Compound, Symmetry, System, Method, Remark, Result
uncoated W2N(001) in the tetragonal β-Mo2N structure type, -, "ordered monolayer of the thiol C10H5F17S (R-SH → RS* + ½ H2, R = 1H,1H,2H,2H-perfluorodecyl)", rev-vdW-DF2, this kind of calculation missed its lab check, "molecular areal density of lowest energy per molecule (candidates 2.18, 2.73 and 3.64) 2.73 molecules/nm²"
*SiH3N(CH3)2 decomposition to *N(CH3)2 + *SiH3 over the Si-terminated (10-12) facet of TaSi2 already covered by 7.9 Br adatoms per nm², -, A = 1.53 nm², r²SCAN+rVV10//rev-vdW-DF2, "the same calculation in rev-vdW-DF2 missed its lab check on clean surfaces' barriers; the surface itself rearranges; an adsorbed state may be short-lived; it may split as it lands; the layer has a lower arrangement that the search missed; the saddle has no imaginary mode on a rigid slab; the layer rearranges into a higher form than its reference, and a lower one may exist; may include a further rebuilding of the surface; a lower path, on which other bonds change too, may exist", forward activation barrier from the adsorbed reactant 3.66 eV
gas-phase dissociative ionization e⁻ + La(OH)(OEt)2 → La(OEt)2 + OH⁺ + 2 e⁻, -, -, CCSD(T)//ωB97X-D3(BJ), not checked against measurements, 0 K thermochemical threshold energy 18.06 eV
S-doped 2H-MoTe2 (P63/mmc) with 1% of Te sites substituted (2.6×10²⁰ cm⁻³), -, "layered bulk crystal, periodically repeated neutral dopants, lattice parameters fixed at the undoped r2SCAN+rVV10 values", r²SCAN+rVV10, not checked against measurements, mean lattice strain Δa/a on cell relaxation -0.077 %; eigenstrain along the c axis 0.007 %; fractional change in lattice spacing normal to c if the supercell were relaxed -0.119 %; dopant lattice expansion coefficient β = (Δa/a)/N -2.96 Å^3; computed bandgap shift caused solely by the dopants' lattice strain 0.003 eV
Si vacancy near the interface of nitrided SiO2 on Si0.75Ge0.25(110) strained to Si, -, "z = 8.5 Å into Si0.75Ge0.25, with z = 0 at interface 1, site surrounded by 3 Ge and 1 Si nearest neighbours", HSE06, one site in one model; this method missed its lab check, "ε(-1/-2) − E_VBM, a-SiO2 4.57 eV; E_CBM(a-SiO2) − ε(-1/-2) 2.91 eV"
single H substituting for one O in amorphous Sn–Zn oxide of composition Sn:Zn = 1:1, -, "per-site values, averaged", r2SCAN, a learned potential made the glass; not checked against measurements; in r2SCAN it would probably ionise first at some sites, "lowest activation energy for one-step transfer of H from metal to oxygen forming OH, charge +1 0.90 eV"
thermal atomic layer deposition of Rh on Rh(100) using [RhCl(CO)2]2 and NH3, -, "doses: 10 Pa for 2 s then 100 Pa for 10 s, with 5 s purges", a mean-field microkinetic model on optB88-vdW//rev-vdW-DF2 (worse than guessing on published processes), "this model missed its lab check; depends on steps whose barriers are unknown; the model has no sink for the precursor's carbon, so any that stays limits growth; saturation is unsure, as dense layers rebuild the surface; no growth of Rh; that may be false, as this functional puts deposition too far uphill; not yet steady", net Rh GPC at 100 °C 0.019 atoms/nm²
gaseous Ag2(C10H19N2)2 in the saturated vapor over solid Ag2(C10H19N2)2 (C10H19N2 has SMILES CC(C)(C)N=C1CCC(C)(C)[N-]1), -, "P21/c phase, molecular solid, 2 formula units in each primitive cell", r²SCAN+rVV10//rev-vdW-DF2, the same calculation in rev-vdW-DF2 missed its lab check on differences between like compounds; melting and decomposition are ignored; a very soft mode may overstate the entropy and pressure, mol. frac. at temp. where VP is 1 Torr 1
"erbium-doped Hf0.5Zr0.5O2 in the polar Pca2_1 phase, Er on 6.25% of cation sites with compensating V_O on 1.56% of O sites", -, "film orientation (111), biaxial strain 0%, one Hf15Zr15Er2O63 SQS, switching path: uniform, via tetragonal", r²SCAN+rVV10, this method missed its lab check; real films switch at far lower fields, "Ec,int from the path's maximum slope, forward direction 10.7 MV/cm; homogeneous-switching coercive field from the path's steepest slope, backward 9.2 MV/cm"
"clean strained-Si (001) surface (2×1, +3.0% in-plane strain)", -, "reaction C (second layer) + Si (top layer) → C (top layer) + Si (second layer) (direct exchange between the top two layers; the two bonded atoms swap places directly, with no adatom or vacancy to help), surface supercell of 2.51 nm²", r²SCAN+rVV10, not checked against measurements; a bare dimer is flat rather than buckled in some state; a structure isn't fully relaxed; its electronic state is in doubt; on this stretched face a flat dimer may be lower; the path was followed in a higher electronic state; the reference surface relaxed to a lower form; the surface rearranged as it relaxed, activation barrier 1.32 eV
an adatom of Cl on free-standing monolayer SnO, -, -, rev-vdW-DF2, such values missed their lab check, (1+/1−) transition level above the valence band 1.01 eV; (1+/1−) transition level below the conduction band 2.04 eV; position of the +1/-1 defect transition level relative to E_vac -4.57 eV
amorphous GaZnO_x (Ga/Zn = 1/2), -, "O atom (bonded to 1 Ga and 3 Zn; 3.37 Å from the defect) at an O vacancy holding one H (charge +1; as H on metal; the missing O was bonded to 2 Ga and 1 Zn; nearest metals Zn at 1.9 Å, Ga at 2.0 Å, Ga at 2.4 Å, Zn at 3.2 Å and Ga at 3.3 Å)", HSE06 on r²SCAN geometries, such values missed their lab check; a learned potential made the glass, oxygen-17 quadrupolar coupling C_Q 2.05 MHz
a-SiO2 with 4.1 OH/nm², -, "reaction O-H* + O-Cu(hfac)* → (O)2Cu* + Hhfac (later ligand exchange; following O-H* + Cu(hfac)2 → O-Cu(hfac)* + Hhfac; the grafted Cu is bonded to one O and one OH of the surface), surface supercell of 1.45 nm²", transition-state theory on r²SCAN+rVV10, this method missed its lab check on barriers; a higher saddle may lie on the way; a lower path may exist; may be largely strain; one patch of a glass that a learned potential made; the products lie above the transition state, common logarithm of the reaction rate constant over the barrier (s⁻¹) at T = 100 °C -6.4; common logarithm of the reaction rate constant over the barrier (s⁻¹) at T = 200 °C -2.3; common logarithm of the reaction rate constant over the barrier (s⁻¹) at T = 300 °C 0.3; common logarithm of the reaction rate constant over the barrier (s⁻¹) at T = 400 °C 2.1
diffusion of the interstitial N along the coincidence interface of Si-terminated NiSi2(111) with Ta-terminated WC-type TaN(0001), -, "7:12 lattice match, 10.9° rotation, strains of -1% and -1% in TaN", r2SCAN, this method missed its lab check; an idealized interface, "ΔE_seg (reference: same defect in bulk NiSi2, negative = segregation favored) -2.32 eV"
polar orthorhombic HfO2, Pca2_1, "O-site C complexed with Hf-site Mg, defect charge -1, O site with CN = 3, C1 point symmetry", HSE06 at r²SCAN's lattice, -, length of the defect's C-O bond 1.416 Å
w-AlN, -, "Al-site Ge complexed with a missing N atom, charge +1, spin 1/2, about Cs symmetry, nucleus: N with 3 Al at 1.90 to 1.92 Å and 1 Ge at 1.93 Å, 1.93 Å from the atom with the most spin, mean of 2 alike", r²SCAN on HSE06 geometries, in a test radical the isotropic part was over 25% off the all-electron value, ¹⁴N isotropic hyperfine coupling constant 16.1 MHz; axial part b of the ¹⁴N hyperfine interaction (A∥ = a_iso + 2b) 2.62 MHz